KSr2GdSn12O16 (P3)
functional: r2SCAN
volumetric mass density: 5.71 g cm⁻³
E_compound − E_competing phases: 80 meV per atom
energy of cohesion: 4.70 eV atom⁻¹

TlYZnS3 (Cmcm)
functional: r2SCAN+rVV10
volumetric mass density: 5.23 g cm⁻³
energy of cohesion: 4.37 eV atom⁻¹

CuVMoO6 (C2/m)
functional: r2SCAN+U+rVV10
volumetric mass density: 4.96 g cm⁻³
E_compound − E_competing phases: 37 meV per atom

Zr2Si2Te4Se3 (P-1)
functional: r2SCAN+rVV10
volumetric mass density: 4.73 g cm⁻³
energy of cohesion: 4.38 eV atom⁻¹

V14N15 (P-6m2)
functional: PBEsol
volumetric mass density: 6.34 g cm⁻³
E_compound − E_competing phases: 49 meV per atom
electronic DOS g(EF): 0.23 per eV per atom

WSi2P4 (P63/mmc)
functional: r2SCAN
volumetric mass density: 4.51 g cm⁻³
E_compound − E_competing phases: -20 meV per atom
energy of cohesion: 4.72 eV atom⁻¹

ScGaS3 (Cmc21)
functional: r2SCAN
volumetric mass density: 3.11 g cm⁻³
E_compound − E_competing phases: 9 meV per atom
energy of cohesion: 4.64 eV atom⁻¹

KTeOF5 (P4/nmm)
functional: r2SCAN
volumetric mass density: 3.25 g cm⁻³
E_compound − E_competing phases: 57 meV per atom
energy of cohesion: 3.49 eV atom⁻¹